Formula  Space group  Method  Formation energy [eV/atom]
HgAg2SI2  #36  DFT-r2SCAN  -0.30
Ni3SiSe  #11  r2SCAN+rVV10  -0.41
EuCl2·2H2O  #12  r2SCAN+D3  -1.62
PdCs3Sb  #217  r2SCAN+rVV10  -0.26
Ta2TeS4  #164  r2SCAN+rVV10  -0.95
MnLi2O2  #71  r2SCAN+rVV10  -1.98
Pd2SbTe  #187  DFT-r2SCAN  -0.40
Cs3InSn4  Cmcm  DFT-r2SCAN  -0.32
TlBiSe2  R-3m  DFT-PBE  -0.45
Cs2TlMnF6  I4/mmm  DFT-r2SCAN  -2.80
RhThLu  #62  DFT-r2SCAN  -0.67
CoHg4I10  #82  r2SCAN+U  -0.34